DFT results

Compound & Space group & lab value & Functional & Remark & Energy of formation [eV/atom] \\
\hline
Ni₇Si₄ & P6̄m2, No. 187 & - & DFT (r2SCAN) & doubtful: it includes the strain energy of another functional's geometry & -0.43 \\
Li4AgInSn2 & R-3m & - & DFT (PBEsol) & - & -0.34 \\
Ga3P2As & P3m1 & - & DFT (PBE) & - & -0.39 \\
Heusler LiPd₂Ge & Fm3̄m, No. 225 & - & rev-vdW-DF2 & - & -0.54 \\
barium hydride & P6₃/mmc, No. 194 & BaH2 (Pnma): formation enthalpy -40.8 kcal/mol, or -0.59 eV/atom (298 K) & DFT (PBE) & - & -0.49 \\
ordered CaTe₀.₅Se₀.₅ & P4/nmm, No. 129 & - & MACE-MPA-0 (machine-learned potential) & - & -1.83 \\
SbI₄ & Imma, No. 74 & - & r2SCAN+rVV10 & doubtful: it includes the strain energy of another functional's geometry & -0.47 \\
ordered Nb₀.₅Ta₁.₅Pt & Pmc2₁, No. 26 & - & DFT-LDA & - & -0.34 \\